DFT results

r2SCAN meta-GGA run on Al3 La3 Mn1 Sn2 (P-62m) finished: elastic stiffness constant C11 = 94.7 GPa, elastic stiffness constant C12 = 37.9 GPa, elastic stiffness constant C13 = 48.0 GPa, elastic stiffness constant C33 = 128 GPa, elastic stiffness constant C44 = 66.5 GPa
r2SCAN meta-GGA run on Mg7 Zr1 (P-6m2) finished: net magnetic moment μ = 0.12 μB per atom
r2SCAN+U run on Fe1 Ni1 O6 Si2 (C2/c) finished: elastic stiffness constant C44 = 84.1 GPa, elastic stiffness constant C55 = 43.8 GPa, elastic stiffness constant C66 = 62.1 GPa, elastic stiffness constant C15 = 45.8 GPa, elastic stiffness constant C25 = 31.1 GPa, elastic stiffness constant C35 = 50.6 GPa
r2SCAN meta-GGA run on Ba1 In2 Mg2 Sr1 (P-3m1) finished: absolute value of the nuclear quadrupole coupling constant of strontium = 13.9 MHz, highest ν_NQR(Sr) = 2.32 MHz, V_zz at the Mg nucleus = 1.54 ×10²¹ V/m², quadrupole asymmetry parameter for magnesium = 0.00, absolute value of the nuclear quadrupole coupling constant of magnesium = 7.42 MHz, highest ν_NQR(Mg) = 2.22 MHz
r2SCAN meta-GGA run on Ge6 Nb4 Ru7 (Im-3m) finished: mean atoms-in-molecules (AIM) basin volume for Nb = 13.6 Å^3, mean atoms-in-molecules (AIM) basin volume for Ru = 16.2 Å^3, mean atoms-in-molecules (AIM) basin volume for Ge = 14.8 Å^3
r2SCAN+U run on Cu3 O8 Pb2 Sr2 Y1 (Pmna) finished: maximum spin moment within an atomic sphere = 0.60 μ_B, altermagnetic stabilisation energy, min E_other − min E_AM = -5.1 meV per magnetic atom
r2SCAN meta-GGA run on Al2 Ga12 Zn5 (C2/m) finished: bare plasma frequency ω_pl = 4.59 eV, root mean square (RMS) electron velocity on the Fermi surface = 7.14 ×10⁵ m/s, bulk resistivity × electron mean free path = 17.9 ×10⁻¹⁶ Ω m², lowest Drude plasma frequency = 4.48 eV, largest principal value of ω_p = 4.67 eV, resistivity–mean free path product along the best axis = 17.4 ×10⁻¹⁶ Ω m²
r2SCAN+U run on Cr1 Gd1 O6 V1 (Cc) finished: average spin moment m_s per Gd site including the moments it induces = 7 μ_B, average spin moment m_s per Cr site including the moments it induces = 2 μ_B
r2SCAN meta-GGA run on LaNi2Sn (Pmma), 119Sn Mössbauer spectrum finished: isomeric shift of Sn referred to CaSnO3 or SnO2 = 1.90 mm/s, quadrupole splitting ΔE_Q of Sn = -0.23 mm/s, V_zz at the Sn nucleus = 2.77 ×10²¹ V/m², quadrupole asymmetry parameter for tin = 0.22
r2SCAN meta-GGA run on Ca3 Ni1 Si3 (C2/m) finished: elastic stiffness constant C46 = 19.9 GPa
r2SCAN meta-GGA run on Ag1 Cu3 (Pmmm) finished: E_f = 0.09 eV/atom
r2SCAN meta-GGA run on Cu1 Li2 Sb1 (F-43m) finished: rate of change of the band gap with pressure = 1.9 meV/GPa, calculated change in band gap per unit volumetric strain = -0.11 eV, calculated direct band gap deformation potential ∂E_g,dir/∂ln V = -5.76 eV, modulus of hydrostatic compression = 57.3 GPa
r2SCAN meta-GGA run on Fe1 Ni3 Pt1 (P-1) finished: bulk modulus B = 214 GPa
r2SCAN+rVV10 run on Pd1 Sb1 Sr1 (P-6m2) finished: bare plasma frequency ω_pl = 4.75 eV, root mean square (RMS) electron velocity on the Fermi surface = 6.97 ×10⁵ m/s, bulk resistivity × electron mean free path = 16.1 ×10⁻¹⁶ Ω m², lowest Drude plasma frequency = 3.03 eV, largest principal value of ω_p = 5.41 eV, resistivity–mean free path product along the best axis = 13.6 ×10⁻¹⁶ Ω m²
r2SCAN+U run on α-KMo2O2(PO4)(P2O7) finished: mean atoms-in-molecules (AIM) basin volume for K = 21.9 Å^3, mean atoms-in-molecules (AIM) basin volume for Mo = 9.9 Å^3, mean atoms-in-molecules (AIM) basin volume for P = 2.8 Å^3, mean atoms-in-molecules (AIM) basin volume for O = 16.2 Å^3
r2SCAN+rVV10 run on Na2MnPa2Se6 (C2/m) finished: E_f = -1.43 eV/atom